Simulation summary

β-Zn₂(SeO₃)Cl₂ by r2SCAN+rVV10 → theoretical energy band gap 4.59 eV
LaCH (C2/m, No. 12) by r2SCAN → crystal density 5.15 g/cm^3, ΔE vs. competing phases -22 meV/atom, density of states at the Fermi level 0.30 per eV per atom
Tc5Pt4B3 (P3m1) by r2SCAN → ΔEf -0.20 eV/atom
MgIn2 (I41/amd) by PBE → atomic volume 24.9 Å³ per atom
Pb₃In₂Se₃Cl₂ (R3m, No. 160) by HISS → theoretical electronic band gap at the HISS level 0.76 eV, offset of the lowest direct gap above the band gap calculated with HISS 0.06 eV
Y3Mg3RuCl (P4/nmm) by r2SCAN+rVV10 → atomic volume 23.9 Å³ per atom
Gd2UO6 (Immm) by r2SCAN → theoretical smallest direct gap 1.81 eV
ScHfN₂ (P6₃/mmc, No. 194) by r2SCAN → lowest plasma energy Ep over electric-field directions 3.83 eV, flat-surface solar absorptance 60 %, −Re(ε)/Im(ε) at a wavelength of 633 nm 0.00, optical reflectance for 633 nm light 28 %, 633 nm reflectivity contrast between light polarizations 1 points, ratio of the two largest principal plasma energies (smaller/larger) 0.74
CaBeZnAs₂ (P3m1, No. 156) by r2SCAN → magnetization M 0.00 Bohr magnetons per atom
E-phase TiNiSi by PBE, from the Fermi surface → mean plasma frequency 0.98 eV
Ti4InC2S (P-6m2) by r2SCAN → theoretical energy band gap 0.00 eV
Ca₃La₂YO₃(BO₃)₃ (P1, No. 1) by r2SCAN → magnetization M 0.00 Bohr magnetons per atom